Calculated properties

[RPBE on rescaled r²SCAN geometries] CoAl (Pm-3m), interstitial S, under 1 bar of S2, if no compound forms (remark: not checked against measurements; run without spin, though r2SCAN would give the crystal moments; the small cell strains the interstitial, raising its energy): log10 of the sulfur solubility (atoms per host atom) at 100 °C = -68.1, log10 of the sulfur solubility (atoms per host atom) at 400 °C = -39.8, log10 of the sulfur solubility (atoms per host atom) at 800 °C = -26.6